* gas-phase reaction Ir(tfac)3 → Ir(tfac)2 + tfac, tfac: trifluoroacetylacetonato: a collision-limit estimate on r2SCAN-D4//PBE0-D3(BJ) (remark: not checked against measurements) log10(k∞,max/s⁻¹) at 200 °C -14.4, log10(k∞,max/s⁻¹) at 300 °C -8.1, log10(k∞,max/s⁻¹) at 400 °C -3.7
* gas-phase reaction TaEtF4 → TaEtF3 + F: a collision-limit estimate on CCSD(T)//PBE0-D3(BJ) (remark: not checked against measurements) log10(k∞,max/s⁻¹) at 200 °C -48.4, log10(k∞,max/s⁻¹) at 300 °C -36.9, log10(k∞,max/s⁻¹) at 400 °C -28.8